Calculated properties

Within ωB97M-V/C-PCM//B3LYP-D4, OH⁻-induced Si–Si bond breaking in water at a SiH(OH)-Si edge position of the H-passivated Si10 cage mimicking Si(100) (3 further explicit waters, etchant at 1 mol/L, an alternative to the lowest path found, direct path with no adduct) (remark: this method missed its lab check) is found to have a Gibbs free energy barrier at 25 °C (largest rise from the reactants or any preceding minimum) of 57.9 kJ mol⁻¹. Within ωB97M-V/SMD//B3LYP-D4, the aqueous cleavage of the Si-O bond of Si(OH)3-OSi(OH)F2 (a cluster model of SiO2) by water (3 further explicit waters, in pure water, associative path) (remark: this method missed its lab check) is found to have a Gibbs free energy barrier at 25 °C (largest rise from the reactants or any preceding minimum) of 67.9 kJ mol⁻¹ and a log₁₀(k_TST/s⁻¹) per bond (pure H₂O, 25 °C) of 0.9. Within ωB97M-V/C-PCM//B3LYP-D4, the Si-O hydrolysis step in acidic wet etching of low-k OSG (modeled by the Si(OSiH₃)(CH₃)₂-OSiH₃ cluster) with aqueous H₃O⁺ (3 further explicit waters, etchant at 1 mol/L, associative path) (remark: this method missed its lab check; probably too high, as the hydronium must stay beside the bond) is found to have a Gibbs free energy barrier at 25 °C (largest rise from the reactants or any preceding minimum) of 90.3 kJ mol⁻¹ and a log10 of the pseudo-first-order Eyring rate constant per bond in s⁻¹ at 25 °C and 1 mol/L etchant of -3.0. the aqueous cleavage of the Si-C bond of Si(OH)3-CH2NH2 (a cluster model of a low-k film, as made or after a plasma) by F⁻ (3 further explicit waters, etchant at 1 mol/L, associative path) was studied in LC-ωPBE-D3(BJ)/SMD//B3LYP-D4 (remark: this method missed its lab check), where its Gibbs free energy barrier at 25 °C (largest rise from the reactants or any preceding minimum) equals 126.7 kJ mol⁻¹ and its log10 of the pseudo-first-order Eyring rate constant per bond in s⁻¹ at 25 °C and 1 mol/L etchant equals -9.4. the aqueous oxidation of the Si-Si bond of Si(OSiH3)(SiH3)(OH)-SiH3 (a cluster model of silicon with oxygen) by peracetic acid (3 further explicit waters, etchant at 1 mol/L, multistep oxidation) was studied in ωB97M-V/C-PCM//B3LYP-D4 (remark: this method missed its lab check), where its Gibbs free energy barrier at 25 °C (largest rise from the reactants or any preceding minimum) equals 89.8 kJ mol⁻¹ and its log10 of the pseudo-first-order Eyring rate constant per bond in s⁻¹ at 25 °C and 1 mol/L etchant equals -2.9. Within ωB97M-V/C-PCM//B3LYP-D4, the aqueous cleavage of the Ga-N bond of Ga(OH)2(H2O)-NHGa(OH)2(H2O) (a cluster model of GaN) by water (helped by NH3) (3 further explicit waters, etchant at 1 mol/L, hydrolysis) (remark: this method missed its lab check; the metal has fewer neighbors than in many solids, so may react far more easily than its film; the metal may hold too few waters; ωB97M-V's barriers on metals are below measured ones; forms with a further bridge, which can be much lower, were left out) is found to have a Gibbs free energy barrier at 25 °C (largest rise from the reactants or any preceding minimum) of 54.1 kJ mol⁻¹ and a log10 of the pseudo-first-order Eyring rate constant per bond in s⁻¹ at 25 °C and 1 mol/L etchant of 3.3. Within PBE0-D3(BJ)/SMD//B3LYP-D4, the reaction of the NH₂O⁻ anion with Ge(SiH₃)(OH)₂–SiH₃ (model compound for SiGe) that cleaves the Ge–Si linkage in water (3 further explicit waters, etchant at 1 mol/L, associative path) (remark: this method missed its lab check; ωB97M-V's barriers for Ge and SiGe are far above those from measured etch rates) is found to have a Gibbs free energy barrier at 25 °C (largest rise from the reactants or any preceding minimum) of 87.7 kJ mol⁻¹ and a log10 of the pseudo-first-order Eyring rate constant per bond in s⁻¹ at 25 °C and 1 mol/L etchant of -2.6. Within r2SCAN-D4/SMD//B3LYP-D4, the aqueous oxidation of the Si-Si bond of SiH(OH)-SiH2 in the ring SiH(OH)(SiH2)4 (a cluster model of amorphous silicon) by H2O2 (3 further explicit waters, etchant at 1 mol/L, multistep oxidation) (remark: this method missed its lab check) is found to have a Gibbs free energy barrier at 25 °C (largest rise from the reactants or any preceding minimum) of 54.7 kJ mol⁻¹ and a log10 of the pseudo-first-order Eyring rate constant per bond in s⁻¹ at 25 °C and 1 mol/L etchant of 3.2. Within LC-ωPBE-D3(BJ)/SMD//B3LYP-D4, aqueous-phase hydrolysis by H2O of the Si–N bond of the SiO_xN_y model cluster Si(OSiH₃)₂(OH)-NHSiH₃ (3 further explicit waters, in pure water, associative path) (remark: this method missed its lab check; ωB97M-V's Si-N barriers are far below those from measured etch rates) is found to have a Gibbs free energy barrier at 25 °C (largest rise from the reactants or any preceding minimum) of 81.2 kJ mol⁻¹ and a log₁₀(k_TST/s⁻¹) per bond (pure H₂O, 25 °C) of -1.4. the aqueous cleavage of the Si-O bond of Si(OH)3-OPO(OH)2 (a cluster model of phosphosilicate glass) by F⁻ (3 further explicit waters, etchant at 1 mol/L, associative path) was studied in DLPNO-CCSD(T)/CBS//B3LYP-D4 plus ωB97M-V/SMD solvation (remark: this method missed its lab check), where its Gibbs free energy barrier at 25 °C (largest rise from the reactants or any preceding minimum) equals 32.6 kJ mol⁻¹ and its log10 of the pseudo-first-order Eyring rate constant per bond in s⁻¹ at 25 °C and 1 mol/L etchant equals 7.1. the Ga(OH)₂(H₂O)-PH₂ + Br₂ reaction in water (Ga–P bond oxidation, cluster model of GaP) (3 further explicit waters, etchant at 1 mol/L, multistep oxidation) was studied in ωB97M-V/C-PCM//B3LYP-D4 (remark: this method missed its lab check; rough, as its top isn't a saddle; the metal has fewer neighbors than in many solids, so may react far more easily than its film; the metal may hold too few waters; ωB97M-V's barriers on metals are below measured ones), where its Gibbs free energy barrier at 25 °C (largest rise from the reactants or any preceding minimum) equals 11.9 kJ mol⁻¹ and its log10 of the pseudo-first-order Eyring rate constant per bond in s⁻¹ at 25 °C and 1 mol/L etchant equals 10.7. Within r2SCAN-D4/SMD//B3LYP-D4, the aqueous cleavage of the Si-C bond of SiF-CH2 at a corner of the cage Si4(CH2)6, whose other corners bear H (a cluster model of SiC) by HF2⁻ (3 further explicit waters, etchant at 1 mol/L, an alternative to the lowest path found, direct path with no adduct) (remark: this method missed its lab check) is found to have a Gibbs free energy barrier at 25 °C (largest rise from the reactants or any preceding minimum) of 157.9 kJ mol⁻¹.